{"compound": "UO₃", "space_group": "Pm3̄m", "experiment": "density = 6.69 g/cm³ (δ, cubic)", "method": "r²SCAN+U", "mass per unit volume [g/cm^3]": 6.68, "energy above the convex hull of competing phases [meV per atom]": 19}
{"compound": "K₄MnMo₃O₁₂", "space_group": "P1", "method": "r²SCAN+U", "mass per unit volume [g/cm^3]": 3.26, "energy above the convex hull of competing phases [meV per atom]": 40}
{"compound": "ZrPSe", "space_group": "P4/nmm", "method": "r²SCAN", "mass per unit volume [g/cm^3]": 5.47, "energy above the convex hull of competing phases [meV per atom]": 23, "E_coh [eV per atom]": 5.18, "DOS(EF) [per eV per atom]": 0.24}
{"compound": "V₂O₂(SO₄)₃", "space_group": "C2", "method": "r²SCAN+U+rVV10", "mass per unit volume [g/cm^3]": 2.77, "energy above the convex hull of competing phases [meV per atom]": 7}
{"compound": "spinel MgIn₂O₄", "space_group": "Fd3̄m", "method": "r²SCAN", "mass per unit volume [g/cm^3]": 5.90, "energy above the convex hull of competing phases [meV per atom]": 39, "E_coh [eV per atom]": 4.69}
{"compound": "Pt₈B₇", "space_group": "Cm", "method": "GGA-PBE", "mass per unit volume [g/cm^3]": 13.03, "energy above the convex hull of competing phases [meV per atom]": 49, "E_coh [eV per atom]": 6.03, "DOS(EF) [per eV per atom]": 0.15}
{"compound": "KSrMn₂Sb₄", "space_group": "P4mm", "method": "GGA-PBE", "mass per unit volume [g/cm^3]": 5.07, "energy above the convex hull of competing phases [meV per atom]": 35, "E_coh [eV per atom]": 2.97, "DOS(EF) [per eV per atom]": 0.29}
{"compound": "CuAlP₂S₆", "space_group": "P3̄1c", "method": "r²SCAN+rVV10", "mass per unit volume [g/cm^3]": 3.00, "E_coh [eV per atom]": 3.87}
{"compound": "NiMnS₂", "space_group": "P3̄m1", "method": "HSE", "mass per unit volume [g/cm^3]": 4.62}
{"compound": "Heusler Ru₂MnSb", "method": "r²SCAN", "mass per unit volume [g/cm^3]": 10.51, "energy above the convex hull of competing phases [meV per atom]": -72, "E_coh [eV per atom]": 4.83, "DOS(EF) [per eV per atom]": 0.41}
{"compound": "ZrCu2", "space_group": "P6/mmm", "method": "r²SCAN", "mass per unit volume [g/cm^3]": 7.99, "E_coh [eV per atom]": 4.65, "DOS(EF) [per eV per atom]": 0.43}
{"compound": "La₂IrSi", "space_group": "I4₁md", "method": "r²SCAN", "mass per unit volume [g/cm^3]": 8.19, "E_coh [eV per atom]": 5.75, "DOS(EF) [per eV per atom]": 0.94}
{"compound": "NaRuO₂", "space_group": "C2/m", "method": "r²SCAN", "mass per unit volume [g/cm^3]": 6.04, "E_coh [eV per atom]": 4.57, "DOS(EF) [per eV per atom]": 0.11}
{"compound": "NaPrSe₂", "space_group": "R3̄m", "method": "r²SCAN+rVV10", "mass per unit volume [g/cm^3]": 4.89, "energy above the convex hull of competing phases [meV per atom]": -63}
{"compound": "GdPd₃As₂", "space_group": "C2/m", "method": "r²SCAN", "mass per unit volume [g/cm^3]": 9.69, "energy above the convex hull of competing phases [meV per atom]": -10, "E_coh [eV per atom]": 4.52, "DOS(EF) [per eV per atom]": 0.44}
{"compound": "Li4SiS4", "space_group": "Pnma", "experiment": "density = 1.864 g/cm³ (orthorhombic, calculated from X-ray cell)", "method": "r²SCAN", "mass per unit volume [g/cm^3]": 1.86, "energy above the convex hull of competing phases [meV per atom]": -32, "E_coh [eV per atom]": 3.87}